When a carbon monovacancy in 4H-SiC (space group P6_3mc, hexagonal) is calculated with hybrid DFT (HSE06), the trap level Et − Ev (−/2−) is 2.74 eV and the trap depth Ec − Et (−/2−) is 0.40 eV.
We ran DFT (r2SCAN) on a (001) slab of LaIn2 intermetallic (space group Imma, orthorhombic) (outermost layer La, subsurface 2 In) and found that its work function Φ is 2.82 eV.
When a zinc monovacancy in magnesium zinc nitride (Mg2ZnN2) (space group I4/mmm, tetragonal) (μi fixed by the host's decomposition phases) is calculated with r2SCAN with HSE06 band edges (remark: further charges may be stable), the formation energy with the Fermi level at midgap is 1.67 eV.
We ran r2SCAN+rVV10 on the (0001) surface of BaCaAg2Sb2 (space group P-3m1) (ending in half a plane of Ba over Sb) and found that its Δz of surface Ba (positive away from the slab center) is -0.38 Å.
When F on O's site next to interstitial F in monoclinic ZrO2 (space group P21/c) is calculated with PBE0 (remark: F_O–F_i can rearrange into a lower defect; F_i can rearrange into a lower defect), the Eb ((F_{O}–F_{i}) (q = 0) from F_{O} (q = +1) + F_{i} (q = -1), positive = bound) is 0.67 eV and the Eb ((F_{O}–F_{i}) (q = -1) from F_{O} (q = 0) + F_{i} (q = -1), positive = bound) is 0.62 eV.
We ran r2SCAN+rVV10 on CuP10 (space group P-1) and found that its dNN(P–P) is 2.16 Å and its dNN(Cu–P) is 2.23 Å.
When a (100) slab of manganese titanium fluoride (MnTiF6) (space group Fm-3m, cubic) (outermost layer F, subsurface MnTiF4, from the bulk band edges) is calculated with hybrid DFT (HSE06), the ionization potential (IP) is 8.48 eV.
We ran r2SCAN with HSE06 band edges on a silicon-for-nitrogen substitution in Al5C3N (space group P6_3/mmc, hexagonal) (growth conditions giving the lowest defect formation energy) and found that its formation energy at the VBM for charge state +3 is 1.98 eV, its formation energy at the VBM for charge state +2 is 2.82 eV, its formation energy at the VBM for charge state +1 is 3.77 eV and its formation energy at the VBM for charge state -1 is 7.71 eV.
We ran r2SCAN+rVV10 with HSE06 band edges on a hydrogen interstitial defect in indium aluminum arsenide (InAl2As3) (space group Cc, monoclinic) and found that its trap level Et − Ev (+/−) is 0.93 eV and its trap depth Ec − Et (+/−) is 1.11 eV.
When a (010) slab of AgZnPO4 (space group P2_1/c, monoclinic) (outermost layer ZnO2, subsurface O, from the bulk band edges) is calculated with hybrid DFT (HSE06), the E_vac − E_CBM is 3.82 eV.
We ran DFT (r2SCAN) on the (20-1) surface of Y2Fe2B2C (space group C2/m) (ending in B over Fe) and found that its work function Φ is 4.69 eV.
When a (001) slab of scandium hafnium germanide (ScHfGe2) (space group Amm2, orthorhombic) (outermost layer Ge, subsurface Sc) is calculated with DFT (r2SCAN), the work function Φ is 4.63 eV.
We ran r2SCAN with HSE06 band edges on a gallium monovacancy in ZnGaON (space group Pca2_1, orthorhombic) (remark: further charges may be stable) and found that its ZPL energy for electron capture by the +3 charge state is 1.41 eV, its Franck–Condon shift for electron capture at charge +3 is 0.85 eV, its avg. phonon energy (e⁻ capture at q = +3) is 46 meV, its lower-bound estimate of the Huang–Rhys parameter S for electron trapping in charge state +3 is 18.3, its classical electron capture barrier ΔEb (initial charge +3) is 0.09 eV and its photoluminescence peak energy for radiative recombination of a conduction-band electron with the defect in charge state +3 is 0.56 eV.
We ran r2SCAN with HSE06 band edges on Li on Zn's site in ZnAlAsSe (space group R3m) (in the growth that favours it most) (remark: further charges may be stable) and found that its formation energy at the VBM for charge state 0 is 1.03 eV and its formation energy at the VBM for charge state -1 is 1.55 eV.
When a carbon-for-nitrogen substitution in orthorhombic ZnSiN2 (space group Pna2_1, orthorhombic) (4a site, fractional coordinates 0.11, 0.15, 0.41, growth limit where the defect forms most readily) is calculated with r2SCAN with HSE06 band edges, the formation energy with the Fermi level at midgap is 2.01 eV.
When a copper-for-magnesium substitution in rubidium magnesium hydride (Rb4Mg3H10) (space group Cmce, orthorhombic) (Wyckoff site 8f, x = 0, y = 0.12, z = 0.84) is calculated with DD-RSH-CAM (remark: further charges may be stable), the trap level Et − Ev (0/−) is 3.82 eV and the trap depth Ec − Et (0/−) is 2.25 eV.